{"formula": "gas-phase reaction SiH2Me2 + H2O → SiHMe2(OH) + H2", "xc": "ωB97M(2)//PBE0-D3(BJ)", "ΔrH(298 K) [kJ mol⁻¹]": -85.8}
{"formula": "homogeneous gas-phase protolytic reaction between SiHCl3 and (CH3)3CNH2 producing SiCl3NHC(CH3)3 and H2", "xc": "ωB97M-V//ωB97X-D3(BJ)", "reaction enthalpy ΔHr (298 K) [kJ mol⁻¹]": -68.5, "Gibbs free energy of reaction at 100 °C and 1 bar [kJ mol⁻¹]": -49.0, "Gibbs free energy of reaction at 200 °C and 1 bar [kJ mol⁻¹]": -43.5, "Gibbs free energy of reaction at 300 °C and 1 bar [kJ mol⁻¹]": -38.3, "Gibbs free energy of reaction at 400 °C and 1 bar [kJ mol⁻¹]": -33.3}